Calculated properties

compound & space group & system & method & remark & result \\
\hline
alpha-Al2O3 & R-3c & Ir on Al's site, charge -2, spin 1, about C3 symmetry, nucleus: Al with 6 O at 1.81 to 2.08 Å, 2.76 Å from the atom with the most spin, mean of 3 alike & HSE06 hybrid DFT & this charge is never the stable one & e²qQ/h of ²⁷Al -3.06 MHz; asymmetry parameter of the electric-field-gradient (EFG) tensor 0.29; atomic spin population (Voronoi partitioning) 0.001 electrons; integrated s spin density inside the atomic PAW sphere -0.001 electrons; local p-channel spin population (PAW-sphere projection) -0.001 electrons \\
amorphous indium-gallium oxide (1:5 In:Ga) & - & O atom (bonded to 1 In and 2 Ga; 2.78 Å from the defect) at an O vacancy (charge +2; the missing O was bonded to 3 Ga; nearest metals Ga at 1.7 Å, Ga at 2.1 Å, Ga at 2.2 Å, Ga at 2.5 Å and Ga at 3.3 Å) & LAK on r²SCAN geometries & such values missed their lab check; a learned potential made the glass & ¹⁷O quadrupolar coupling constant C_Q 5.00 MHz \\
reactant complex of the gas-phase protolysis Ru(Me-amd)2(CO)2 + H2O2 → Ru(Me-amd)(OOH)(CO)2 + HMe-amd & - & singlet; HMe-amd: N,N'-dimethylacetamidine, Me-amd: N,N'-dimethylacetamidinate & ωB97X-D3(BJ) & - & r(H–N) for the bond made in the reaction 1.83 Å; hydrogen-nitrogen bond order from Mayer analysis for the bond that the reaction forms 0.05 \\
bare monoclinic HfO2(001) & - & C atom (bonded to 2 F and C, and to O of the surface) of intact adsorbed hexafluorobutadiene, coverage 0.95 per nm² & r²SCAN+rVV10 & the surface is metastable, as it has a lower form; at best metastable, as a reacted form is lower; a bond of the surface opens & shortest C–F bond length 1.34 Å; longest C–F bond length 1.48 Å; d(C–C) 1.51 Å; d(C–O_surf) 1.33 Å; height above the topmost non-hydrogen atom of the adsorbate-free surface 1.0 Å \\